Computed values

## Ca₂Mn₃O₈ (C2/m), Sb_Mn defect (site 2 of 2), 1 of 6 replaced
GGA-PBEsol results
remark: doubtful
substitution energy: 1.44 eV

## vacancy-ordered double perovskite potassium bromoplatinate (Fm3̄m), Te_Br defect, 1 of 24 replaced
GGA-PBE results
remark: doubtful: it includes the strain energy of another functional's geometry
substitution energy: 1.91 eV

## niobium(IV) oxide (I4₁/a), Sb_Nb defect, 1 of 8 replaced
SevenNet-l3i5 (machine-learned potential) results
substitution energy: 3.60 eV

## cadmium metastannate (R32), Sb_Sn defect, 1 of 6 replaced
GGA-PBE results
remark: doubtful: it includes the strain energy of another functional's geometry
substitution energy: 0.84 eV

## Hf₃TiSe₈ (P2/m), Br_Se defect (site 3 of 4), 1 of 16 replaced
SevenNet-l3i5 (machine-learned potential) results
remark: doubtful: it includes the strain energy of another functional's geometry
substitution energy: -0.27 eV

## calcite-type indium orthoborate, Hg_B defect, 1 of 8 replaced
AM05 results
remark: doubtful: it includes the strain energy of another functional's geometry
substitution energy: 9.19 eV

## Zn6S5Te (P3m1), Sb substituting for Zn (site 2 of 6), 1 in 18
PET-OMat-S (machine-learned potential) results
substitution energy: 3.00 eV

## ZrTi₂N₃ (C2/m), Hf_Zr defect, 1 of 5 replaced
vdW-DF-cx results
remark: doubtful: it includes the strain energy of another functional's geometry
substitution energy: -0.08 eV

## B2 ScAg, Ta_Sc defect, 1 of 16 replaced
r²SCAN results
substitution energy: 2.44 eV

## barium silicide (P6/mmm), Y_Ba defect, 1 of 12 replaced
GGA-PBE results
remark: doubtful: it includes the strain energy of another functional's geometry
substitution energy: 0.17 eV

## Pt₅Au₃ (I4/mmm), Pd_Au defect (next to 4 Au and 8 Pt), 1 of 12 replaced
RPBE results
remark: doubtful: it includes the strain energy of another functional's geometry
substitution energy: -0.29 eV

## orthorhombic OsB2 (Pmmn), Mn substituting for Os, 1 in 8
GGA-PBEsol results
substitution energy: -0.83 eV

## MoSTe (P3̄m1), Bi_Te defect, 1 of 8 replaced
PW91 results
remark: doubtful: it includes the strain energy of another functional's geometry
substitution energy: 1.03 eV

## GeSb₂Se₂Te₂ (R3m), Zn_Sb defect (site 2 of 2), 1 of 8 replaced
rev-vdW-DF2 results
substitution energy: -0.36 eV

## magnesium silver antimonide (I4̄m2), S_Sb defect, +1.2% (001) epitaxial strain, dopant fraction 1/8
PET-OMat-S (machine-learned potential) results
remark: doubtful
substitution energy: -0.02 eV

## GeBi2Te4 (R-3m), Sb substituting for Te (3-fold site), 1 in 16
PET-MAD-S 1.6 (machine-learned potential) results
remark: doubtful: it includes the strain energy of another functional's geometry
substitution energy: 0.74 eV

## InGaPAs (P3m1), Zn substituting for In, 1 in 9
GGA-PBEsol results
remark: doubtful
substitution energy: 0.34 eV

## HfTiSi₂C₄ (P3m1), Ga_Si defect (site 1 of 2), 1 of 8 replaced
GGA-PBE results
substitution energy: 1.95 eV

## TiB (Pnma), N substituting for B, 1 in 16
PET-MAD-S 1.6 (machine-learned potential) results
substitution energy: -0.20 eV

## rock-salt hafnium monocarbide, Ti_Hf defect, 1 of 16 replaced
PET-MAD-S 1.6 (machine-learned potential) results
substitution energy: 0.35 eV

## Zr₃Cu₄Si₂ (P31m), As_Si defect, 1 of 6 replaced
GGA-PBE results
substitution energy: -0.22 eV

## VMo3Te8 (Pm), Br substituting for Te (site 4 of 8), 1 in 16
r2SCAN+D3(BJ) results
substitution energy: -0.47 eV

## Al₃B₅N₈ (Cm), O_N defect (site 4 of 6), 1 of 16 replaced
GGA-PBEsol results
substitution energy: -0.65 eV

## InGaO₃ (R32), N_O defect (next to 2 Ga), 1 of 24 replaced
PBE+D4 results
remark: doubtful: it includes the strain energy of another functional's geometry
substitution energy: 4.59 eV

## GaAlNP (R3m), Sn_Ga defect, 1 of 7 replaced
GGA-PBE results
substitution energy: 0.84 eV

## ScInGa₂O₆ (R3), Cd_In defect, 1 of 4 replaced
PW91 results
remark: doubtful: it includes the strain energy of another functional's geometry
substitution energy: 2.95 eV

## W3MoS2Se6 (P3m1), As substituting for S (next to 3 Mo), 1 in 6
PBE+D3(BJ) results
substitution energy: 1.82 eV

## GaAl₃N₄ (Cm), Cd_Ga defect (site 1 of 2), 1 of 4 replaced
LAK results
remark: doubtful: it includes the strain energy of another functional's geometry
substitution energy: 4.36 eV

## aluminium antimonide (P3m1), Ge_Al defect, 1 of 18 replaced
r²SCAN results
remark: doubtful: it includes the strain energy of another functional's geometry
substitution energy: 1.34 eV

## HfZrSi₂O₈ (I4̄), B_Si defect (site 1 of 2), 1 of 4 replaced
PET-OMat-S+D3(BJ) (machine-learned potential) results
substitution energy: 4.08 eV

## Cd₂Be₃S₄Te (Cm), As_S defect (site 1 of 4), 1 of 12 replaced
MACE-MPA-0 (machine-learned potential) results
substitution energy: 2.15 eV

## GeSi₆ (Cm), As_Ge defect (site 2 of 2), 1 of 6 replaced
GGA-PBEsol results
remark: doubtful: it includes the strain energy of another functional's geometry
substitution energy: 0.63 eV